Computed values

- a free-standing (111) film of 5 cation layers cut from polar orthorhombic (Pca21) HfO2, polar axis c, with 1 × (O²⁻ added on the positive face and O²⁻ taken off on the negative face) per 45 Å² cell: r2SCAN+rVV10 (remark: not checked against measurements) mean cation Bader charge in cation layer 1 (counted from the polarization's positive face) 2.61 e, mean cation Bader charge in cation layer 2 (counted from the polarization's positive face) 2.66 e, mean cation Bader charge in cation layer 3 (counted from the polarization's positive face) 2.66 e, mean cation Bader charge in cation layer 4 (counted from the polarization's positive face) 2.66 e, mean cation Bader charge in cation layer 5 (counted from the polarization's positive face) 2.62 e
- unsupported c-ZrO<sub>2</sub>(111) film (P-43m, 5 cation layers), adsorbate density 2 H<sub>2</sub>O/45 Å² on each face: r2SCAN+rVV10 (remark: not checked against measurements; the film left that phase as it relaxed, and what it became depends on the search; sensitive to the arrangement of H) mean cation Bader charge in cation layer 1 (counted from the face with the higher vacuum level) 2.67 e, mean cation Bader charge in cation layer 2 (counted from the face with the higher vacuum level) 2.68 e, mean cation Bader charge in cation layer 3 (counted from the face with the higher vacuum level) 2.69 e, mean cation Bader charge in cation layer 4 (counted from the face with the higher vacuum level) 2.69 e, mean cation Bader charge in cation layer 5 (counted from the face with the higher vacuum level) 2.67 e
- substrate-free Hf<sub>0.5</sub>Zr<sub>0.5</sub>O<sub>2</sub> film 3 cation layers thick, cut parallel to the (111) plane of the non-polar Pbcn crystal, indexed with a = 4.9 Å, b = 5.7 Å, c = 5.2 Å, alternating Hf/Zr layers, no adsorbates: r2SCAN+rVV10 (remark: not checked against measurements; it may have no barrier to the lower form; only metastable) mean cation Bader charge in cation layer 1 (counted from the face with the higher vacuum level) 2.62 e, mean cation Bader charge in cation layer 2 (counted from the face with the higher vacuum level) 2.68 e, mean cation Bader charge in cation layer 3 (counted from the face with the higher vacuum level) 2.62 e